DFT results

| Crystal | Symmetry | Method | Result | experiment |
|---|---|---|---|---|
| MgTaN2 | I41/amd | r2SCAN | theoretical density 9.53 g/cm^3; energy above the convex hull of competing phases 72 meV/atom; cohesion energy 6.10 eV per atom; density of states at the Fermi level 0.20 per eV per atom | - |
| BaCeAs2 | R-3m | r2SCAN+rVV10 | theoretical density 5.78 g/cm^3; energy above the convex hull of competing phases 26 meV/atom; cohesion energy 4.66 eV per atom | - |
| MgTe9 | C2 | r2SCAN+rVV10 | theoretical density 5.84 g/cm^3; cohesion energy 2.60 eV per atom | - |
| cobalt sulfate | Cmcm | r2SCAN+U | theoretical density 3.84 g/cm^3 | density = 3.86 g/cm³ (α, 298 K, crystallographic) |
| Ca2AgBi | Fm-3m | r2SCAN+rVV10 | theoretical density 6.03 g/cm^3; energy above the convex hull of competing phases 94 meV/atom; cohesion energy 3.21 eV per atom; density of states at the Fermi level 0.05 per eV per atom | - |
| NaSbN2 | R3m | rev-vdW-DF2 | theoretical density 5.51 g/cm^3; energy above the convex hull of competing phases 292 meV/atom | - |
| Li2Sn2S3 | R-3m | r2SCAN+rVV10 | theoretical density 3.96 g/cm^3; energy above the convex hull of competing phases 93 meV/atom; cohesion energy 3.62 eV per atom | - |
| InAsSe3 | C2/m | r2SCAN+rVV10 | theoretical density 5.68 g/cm^3; energy above the convex hull of competing phases 9 meV/atom; cohesion energy 3.16 eV per atom | - |
| zinc-blende GaN | F-43m | r2SCAN | theoretical density 6.11 g/cm^3; energy above the convex hull of competing phases 7 meV/atom; cohesion energy 4.46 eV per atom | density = 6.095 g/cm³ (zincblende); GaN (P63mc): cohesive energy = 4.56 eV per atom |
| actinium oxyiodide | Imm2 | r2SCAN+rVV10 | theoretical density 7.21 g/cm^3; cohesion energy 5.73 eV per atom | - |
| KZnGaSi3As2Se | P3m1 | r2SCAN | theoretical density 3.89 g/cm^3; energy above the convex hull of competing phases 86 meV/atom; cohesion energy 3.47 eV per atom | - |
| CuScO3 | R3c | r2SCAN+U | theoretical density 4.97 g/cm^3; energy above the convex hull of competing phases 130 meV/atom | - |
| LiNbO3-type zinc metastannate | - | r2SCAN | theoretical density 6.86 g/cm^3; energy above the convex hull of competing phases 32 meV/atom; cohesion energy 4.39 eV per atom | - |
| CaMgAlCN | P3m1 | r2SCAN | theoretical density 3.00 g/cm^3; energy above the convex hull of competing phases 134 meV/atom; cohesion energy 4.60 eV per atom | - |
| VTe2 | C2/m | r2SCAN+rVV10 | theoretical density 6.52 g/cm^3; energy above the convex hull of competing phases 101 meV/atom; cohesion energy 3.73 eV per atom; density of states at the Fermi level 0.48 per eV per atom | - |
| TiTe5 | Cmcm | r2SCAN+rVV10 | theoretical density 5.94 g/cm^3; energy above the convex hull of competing phases 5 meV/atom; cohesion energy 3.32 eV per atom; density of states at the Fermi level 0.11 per eV per atom | - |